{"formula": "wurtzite aluminium nitride", "sg": "P63mc", "case": "interstitial H complexed with Be at the Al position, charge -1, spin 1/2, about Cs symmetry, nucleus: Al with 4 N at 1.87 to 1.90 Å, 4.0 Å from the atom with the most spin", "xc": "DD-PBE0 on HSE06 geometries", "remark": "this charge is never the stable one", "²⁷Al quadrupolar coupling constant [MHz]": 2.05, "Voronoi atomic spin population ρ [electrons]": 0.010}